Simulation summary

crystal, symmetry, system, functional, remark, result
4H-silicon carbide, -, "interstitial hydrogen atom, 4H polytype, charge +1, no free-carrier scattering, 1e20 defects/cm³", HSE06 (partly with r2SCAN force constants) + T-matrix and Boltzmann transport, "the same calculation in r2SCAN missed its lab check on dopants that give free carriers; the defect's scattering is probably a little low; rough, as an atom is too loosely held to be harmonic", lattice thermal conductivity at 300 K (perpendicular to c) 258 W/(m K); lattice thermal conductivity at 300 K (along c) 208 W/(m K)
rutile tin dioxide, -, "indium-for-tin substitution, charge -1, no free-carrier scattering, 1e20 defects/cm³, averaged over directions", PBEsol (partly with r2SCAN force constants) + T-matrix and Boltzmann transport, the same calculation in r2SCAN missed its lab check on dopants that give free carriers; the defect's scattering is probably a little low, lattice thermal conductivity at 300 K (with only the defect's force-constant change) 35.9 W/(m K)
monoclinic hafnium oxide, P2_1/c, "aluminum-for-hafnium substitution, charge +1, no free-carrier scattering, averaged over directions", r2SCAN + T-matrix and Boltzmann transport, this method missed its lab check on dopants that give free carriers; the defect's scattering is probably a little low; the host's anharmonic force constants fit less well than usual, lattice thermal conductivity at 300 K (1e17 defects/cm³) 13.0 W/(m K); lattice thermal conductivity at 300 K (1e18 defects/cm³) 13.0 W/(m K); lattice thermal conductivity at 300 K (1e19 defects/cm³) 12.3 W/(m K); lattice thermal conductivity at 300 K (1e20 defects/cm³) 9.21 W/(m K); lattice thermal conductivity at 300 K (1e21 defects/cm³) 4.32 W/(m K)
rock-salt magnesium oxide, -, "interstitial carbon atom, neutral, 2 unpaired electrons, 1e20 defects/cm³", r2SCAN + T-matrix and Boltzmann transport, this method missed its lab check; leaves out scattering by the defect's spin or reorientation, lattice thermal conductivity at 300 K (free paths limited by boundaries to 20 nm) 15.4 W/(m K); lattice thermal conductivity at 300 K (free paths limited by boundaries to 100 nm) 23.4 W/(m K); lattice thermal conductivity at 300 K (free paths limited by boundaries to 1000 nm) 31.2 W/(m K)
wurtzite GaN, P63mc, "La on Ga's site, neutral, 1e20 defects/cm³, averaged over directions", r2SCAN + T-matrix and Boltzmann transport, this method missed its lab check, lattice thermal conductivity at 300 K (with only the defect's mass change) 144 W/(m K); lattice thermal conductivity at 300 K (with only the defect's force-constant change) 108 W/(m K)
carbon, Fd-3m, "manganese at a substitutional site, charge +1, 2 unpaired electrons, no free-carrier scattering, 1e20 defects/cm³", r2SCAN + T-matrix and Boltzmann transport, this method missed its lab check on dopants that give free carriers; leaves out scattering by the defect's spin or reorientation, lattice thermal conductivity at 300 K (free paths limited by boundaries to 20 nm) 62.5 W/(m K); lattice thermal conductivity at 300 K (free paths limited by boundaries to 100 nm) 167 W/(m K); lattice thermal conductivity at 300 K (free paths limited by boundaries to 1000 nm) 318 W/(m K)
zinc-blende indium phosphide, F-43m, "interstitial copper atom, charge +1, no free-carrier scattering", PBEsol (partly with r2SCAN force constants) + T-matrix and Boltzmann transport, "the same calculation in r2SCAN missed its lab check on dopants that give free carriers; the defect's scattering is probably a little low; rough, as an atom is too loosely held to be harmonic", lattice thermal conductivity at 300 K (1e17 defects/cm³) 51.0 W/(m K); lattice thermal conductivity at 300 K (1e18 defects/cm³) 49.6 W/(m K); lattice thermal conductivity at 300 K (1e19 defects/cm³) 40.7 W/(m K); lattice thermal conductivity at 300 K (1e20 defects/cm³) 21.2 W/(m K); lattice thermal conductivity at 300 K (1e21 defects/cm³) 9.21 W/(m K)
β-Ga2O3, C2/m, "Al on Ga's site, tetrahedral Ga site, neutral, 1e20 defects/cm³, averaged over directions", PBEsol (partly with r2SCAN force constants) + T-matrix and Boltzmann transport, the same calculation in r2SCAN missed its lab check, lattice thermal conductivity at 300 K (with only the defect's mass change) 16.5 W/(m K); lattice thermal conductivity at 300 K (with only the defect's force-constant change) 16.8 W/(m K)
wurtzite BeO, P63mc, "In on Be's site, charge -1, no free-carrier scattering, averaged over directions", PBEsol (partly with r2SCAN force constants) + T-matrix and Boltzmann transport, "the same calculation in r2SCAN missed its lab check on dopants that give free carriers; the defect's scattering is probably a little low; from a small supercell, whose images affect the defect strongly", lattice thermal conductivity at 300 K (1e17 defects/cm³) 369 W/(m K); lattice thermal conductivity at 300 K (1e18 defects/cm³) 356 W/(m K); lattice thermal conductivity at 300 K (1e19 defects/cm³) 280 W/(m K); lattice thermal conductivity at 300 K (1e20 defects/cm³) 109 W/(m K); lattice thermal conductivity at 300 K (1e21 defects/cm³) 24.4 W/(m K)
cubic boron arsenide, F-43m, "ruthenium-for-boron substitution, charge +1, no free-carrier scattering, 1e20 defects/cm³", HSE06 (partly with r2SCAN force constants) + T-matrix and Boltzmann transport, "the same calculation in r2SCAN missed its lab check on dopants that give free carriers; from a small supercell, whose images affect the defect strongly", lattice thermal conductivity at 300 K (free paths limited by boundaries to 20 nm) 19.1 W/(m K); lattice thermal conductivity at 300 K (free paths limited by boundaries to 100 nm) 50.6 W/(m K); lattice thermal conductivity at 300 K (free paths limited by boundaries to 1000 nm) 96.1 W/(m K)
diamond cubic Si, Fd-3m, "N on Si's site, charge +1, no free-carrier scattering", r2SCAN + T-matrix and Boltzmann transport, this method missed its lab check on dopants that give free carriers, lattice thermal conductivity at 300 K (1e17 defects/cm³) 165 W/(m K); lattice thermal conductivity at 300 K (1e18 defects/cm³) 164 W/(m K); lattice thermal conductivity at 300 K (1e19 defects/cm³) 157 W/(m K); lattice thermal conductivity at 300 K (1e20 defects/cm³) 123 W/(m K); lattice thermal conductivity at 300 K (1e21 defects/cm³) 71.2 W/(m K)
alpha-alumina, R-3c, "iron-for-aluminum substitution, neutral, 5 unpaired electrons, averaged over directions", PBEsol (partly with r2SCAN force constants) + T-matrix and Boltzmann transport, the same calculation in r2SCAN missed its lab check; leaves out scattering by the defect's spin or reorientation, lattice thermal conductivity at 300 K (1e17 defects/cm³) 36.5 W/(m K); lattice thermal conductivity at 300 K (1e18 defects/cm³) 36.4 W/(m K); lattice thermal conductivity at 300 K (1e19 defects/cm³) 35.8 W/(m K); lattice thermal conductivity at 300 K (1e20 defects/cm³) 31.6 W/(m K); lattice thermal conductivity at 300 K (1e21 defects/cm³) 20.7 W/(m K)
wurtzite zinc oxide, -, "sulfur-for-oxygen substitution, neutral, 1e20 defects/cm³", r2SCAN + T-matrix and Boltzmann transport, this method missed its lab check, lattice thermal conductivity at 300 K (perpendicular to c) 37.9 W/(m K); lattice thermal conductivity at 300 K (along c) 42.2 W/(m K)
β-Si3N4, P63/m, "interstitial Al, charge +3, no free-carrier scattering, 1e20 defects/cm³, averaged over directions", PBEsol (partly with r2SCAN force constants) + T-matrix and Boltzmann transport, the same calculation in r2SCAN missed its lab check on dopants that give free carriers; the defect's scattering is probably a little low; this method makes the pure crystal's conductivity far too high, lattice thermal conductivity at 300 K (free paths limited by boundaries to 20 nm) 18.5 W/(m K); lattice thermal conductivity at 300 K (free paths limited by boundaries to 100 nm) 37.7 W/(m K); lattice thermal conductivity at 300 K (free paths limited by boundaries to 1000 nm) 65.4 W/(m K)
wurtzite aluminum nitride, -, "hydrogen-for-nitrogen substitution, neutral, H relaxed off the site, like an interstitial beside a vacancy, averaged over directions", PBEsol (partly with r2SCAN force constants) + T-matrix and Boltzmann transport, the same calculation in r2SCAN missed its lab check, lattice thermal conductivity at 300 K (1e17 defects/cm³) 312 W/(m K); lattice thermal conductivity at 300 K (1e18 defects/cm³) 304 W/(m K); lattice thermal conductivity at 300 K (1e19 defects/cm³) 253 W/(m K); lattice thermal conductivity at 300 K (1e20 defects/cm³) 126 W/(m K); lattice thermal conductivity at 300 K (1e21 defects/cm³) 39.7 W/(m K)
aluminum antimonide, F-43m, "silicon-for-antimony substitution, charge -1, no free-carrier scattering", PBEsol (partly with r2SCAN force constants) + T-matrix and Boltzmann transport, the same calculation in r2SCAN missed its lab check on dopants that give free carriers; the defect's scattering is probably a little low, lattice thermal conductivity at 300 K (1e17 defects/cm³) 40.7 W/(m K); lattice thermal conductivity at 300 K (1e18 defects/cm³) 40.3 W/(m K); lattice thermal conductivity at 300 K (1e19 defects/cm³) 37.6 W/(m K); lattice thermal conductivity at 300 K (1e20 defects/cm³) 26.6 W/(m K); lattice thermal conductivity at 300 K (1e21 defects/cm³) 11.2 W/(m K)
zinc-blende indium arsenide, -, "chlorine-for-arsenic substitution, charge +2, no free-carrier scattering", r2SCAN + T-matrix and Boltzmann transport, this method missed its lab check on dopants that give free carriers; the defect's scattering is probably a little low; the host's gap nearly or wholly closes in this functional, lattice thermal conductivity at 300 K (1e17 defects/cm³) 24.1 W/(m K); lattice thermal conductivity at 300 K (1e18 defects/cm³) 23.5 W/(m K); lattice thermal conductivity at 300 K (1e19 defects/cm³) 19.5 W/(m K); lattice thermal conductivity at 300 K (1e20 defects/cm³) 10.9 W/(m K); lattice thermal conductivity at 300 K (1e21 defects/cm³) 4.59 W/(m K)
zinc-blende gallium phosphide, -, "tungsten-for-gallium substitution, charge -1, no free-carrier scattering, 1e20 defects/cm³", HSE06 (partly with r2SCAN force constants) + T-matrix and Boltzmann transport, "the same calculation in r2SCAN missed its lab check on dopants that give free carriers; the defect's scattering is probably a little low; from a small supercell, whose images affect the defect strongly", lattice thermal conductivity at 300 K (with only the defect's force-constant change) 84.1 W/(m K)
indium gallium zinc oxide, R3m, "interstitial iron atom, ordered model, charge +3, 5 unpaired electrons, no free-carrier scattering, 1e20 defects/cm³", HSE06 (partly with r2SCAN force constants) + T-matrix and Boltzmann transport, "the same calculation in r2SCAN missed its lab check on dopants that give free carriers; the defect's scattering is probably a little low; leaves out scattering by the defect's spin or reorientation; the real, disordered material conducts heat much less well", lattice thermal conductivity at 300 K (perpendicular to c) 17.5 W/(m K); lattice thermal conductivity at 300 K (along c) 14.2 W/(m K)
c-indium oxide, -, "indium monovacancy (V_In), C2-symmetric In site, charge -3, no free-carrier scattering", HSE06 (partly with r2SCAN force constants) + T-matrix and Boltzmann transport, the same calculation in r2SCAN missed its lab check on dopants that give free carriers; the defect's scattering is probably a little low; the change in the bonds probably reaches beyond the atoms calculated; a lower structure may have been missed; this charge state may not be the stable one, lattice thermal conductivity at 300 K (1e17 defects/cm³) 12.8 W/(m K); lattice thermal conductivity at 300 K (1e18 defects/cm³) 12.7 W/(m K); lattice thermal conductivity at 300 K (1e19 defects/cm³) 12.3 W/(m K); lattice thermal conductivity at 300 K (1e20 defects/cm³) 9.90 W/(m K)
wurtzite indium nitride, -, "phosphorus-for-nitrogen substitution, neutral, 1e20 defects/cm³, averaged over directions", HSE06 (partly with r2SCAN force constants) + T-matrix and Boltzmann transport, the same calculation in r2SCAN missed its lab check, lattice thermal conductivity at 300 K (free paths limited by boundaries to 20 nm) 10.7 W/(m K); lattice thermal conductivity at 300 K (free paths limited by boundaries to 100 nm) 24.6 W/(m K); lattice thermal conductivity at 300 K (free paths limited by boundaries to 1000 nm) 48.8 W/(m K)
ZB gallium arsenide, -, "molybdenum-for-gallium substitution, charge +1, 2 unpaired electrons, no free-carrier scattering, 1e20 defects/cm³", PBEsol (partly with r2SCAN force constants) + T-matrix and Boltzmann transport, "the same calculation in r2SCAN missed its lab check on dopants that give free carriers; leaves out scattering by the defect's spin or reorientation; from a small supercell, whose images affect the defect strongly", lattice thermal conductivity at 300 K (with only the defect's mass change) 33.8 W/(m K)